Computed values

| crystal | space group | case | method | remark | result |
|---|---|---|---|---|---|
| C | Fd-3m | interstitial Cu, with the pure elements as reservoirs | r²SCAN with HSE06 band edges | a lower state may be missing; not checked against measurements | formation energy with Fermi level in mid gap 17.06 eV; most stable charge with Fermi level in mid gap 1 e |
| 180° domain boundary on (10-10) in wurtzite Al0.833Yb0.167N | - | the zigzag inversion boundary IDB*, one random arrangement of 216 sites | PBEsol on r²SCAN+rVV10 geometries | not checked against measurements | wall energy 192 mJ/m²; mean barrier for the wall to move one step, held flat 445 mJ/m² |
| PdSi | Pnma | - | r²SCAN + defect scattering theory | not checked against measurements | residual resistivity per at.% of excess Pd (dilute limit, with Si vacancy as the compensating defect) 32.6 μΩ cm |
| reaction AlH3(N(CH3)3)* → AlH3* + N(CH3)3* on Al-terminated RuAl(100) precovered with 1.9 tmm per nm² | - | 1.07 nm² cell, tmm: trimethylenemethane | RPBE//rev-vdW-DF2 | no saddle was found on the path | energy of the proposed path's top above the adsorbed reactant 0.63 eV; energy of the proposed path's top relative to the gas-phase reactant -0.43 eV; energy of the proposed path's top less that on the clean surface, both relative to the gas 0.24 eV |
| gas-phase dissociative electron attachment e⁻ + GeH3(NEtMe) → GeH3 + NEtMe⁻ | - | - | PBE0-D3(BJ)//ωB97X-D3(BJ) | not checked against measurements | thermochemical threshold energy at 0 K 2.34 eV |
| H-covered Si0.75Ge0.25(001)-(2×1) under −1.0% epitaxial strain, commensurate with Si | - | reaction H(g) + H* → H2(g) (abstraction by a radical) at a surface Si atom, 2.36 nm² cell | HSE06-D3(BJ)//r²SCAN+rVV10 | not checked against measurements; one random arrangement of the alloy | reaction energy (from the separated reactants to the separated products) -1.08 eV; reaction energy (from the separated reactants to the adsorbed products, before desorption) -1.13 eV; desorption energy of the gaseous product 0.05 eV |
| boron-doped GaN, hexagonal BN-like polymorph with planarity enforced, 25% cation-site doping | - | stress-free, one quasi-random Ga36B12N48 cell | DFT-PBEsol | not checked against measurements | lattice constant a 3.064 Å; lattice constant c 5.236 Å |
| Cl overlayer of adatoms on Al-terminated Al3Ta(110) | - | 1.4 nm² cell | rev-vdW-DF2 | lies above a mixture of thinner and denser layers in rev-vdW-DF2 | work function (5.7 per nm²) 5.58 eV; mean Bader charge per adsorbate (5.7 per nm²) -0.83 e |